Computed values

HSE06 run on triclinic CsRb₃TlBr₅ (P1, #1) finished: enthalpy of formation = -1.75 eV atom⁻¹
PBEsol run on tetragonal HfAlSe (P4/nmm, #129) finished: enthalpy of formation = -0.80 eV atom⁻¹
HSE06 run on GdSc3In2N6 (P3m1) finished: enthalpy of formation = -1.18 eV atom⁻¹
r2SCAN+SOC run on tetragonal HfTiCN (I4₁md, #109) finished: enthalpy of formation = -1.52 eV atom⁻¹
PBEsol run on monoclinic Ti₂Al₃Ag₃ (Pm, #6) (remark: doubtful: the cells may differ in a second way, such as a distortion that only some of them made, so their differences needn't come from the stated change) finished: enthalpy of formation = -0.20 eV atom⁻¹
r²SCAN run on trigonal Ta₂Ru (P3̄m1, #164) finished: enthalpy of formation = -0.33 eV atom⁻¹
MS2 run on GaAlNSb (Pmc21) (remark: doubtful: it includes the strain energy of another functional's geometry) finished: enthalpy of formation = -0.27 eV atom⁻¹
TPSS run on orthorhombic Ga₂BiSbO₈ (Immm, #71) (remark: doubtful: it includes the strain energy of another functional's geometry) finished: enthalpy of formation = -1.44 eV atom⁻¹
SevenNet-l3i5+D3(BJ) (machine-learned potential) run on monoclinic Ga₂AlP₂As (Cm, #8) finished: enthalpy of formation = -0.44 eV atom⁻¹
SOGGA run on tetragonal Ba₂Se₃ (I4₁md, #109) finished: enthalpy of formation = -1.60 eV atom⁻¹
PET-OMat-S (machine-learned potential) run on triclinic ordered PtI₀.₇₅Br₁.₂₅ (P1, #1) finished: enthalpy of formation = -0.34 eV atom⁻¹
r²SCAN run on orthorhombic Sc₂Co₂MnRuGe₄ (C222, #21) (remark: not the ground state) finished: enthalpy of formation = -0.46 eV atom⁻¹
PBEsol run on rhombohedral ordered ZnSe₀.₂₅Te₀.₇₅ (R3m, #160) finished: enthalpy of formation = -0.45 eV atom⁻¹
PBEsol run on monoclinic Ca₂S₃O₃ (C2, #5) finished: enthalpy of formation = -1.49 eV atom⁻¹
LDA run on trigonal TaNb₃C₂P₂ (P3m1, #156) (remark: doubtful: it includes the strain energy of another functional's geometry) finished: enthalpy of formation = -0.90 eV atom⁻¹
r2SCAN+D3(BJ) run on orthorhombic La₂Al₃Ge (Pmm2, #25) finished: enthalpy of formation = -0.67 eV atom⁻¹